DFT results

We ran r²SCAN+rVV10 on TiP$_{2}$Se$_{6}$ in R3, #146 and found that its atomic volume is 25.8 Å3/atom.
We ran HSE06+D3 on SOF2 in Pca21 and found that its atomic volume is 17.4 Å3/atom.